{"formula": "niobium chromium germanide (NbCrGe)", "sg": "Pnma, no. 62", "xc": "r²SCAN", "net magnetization [μB per atom]": 0.0}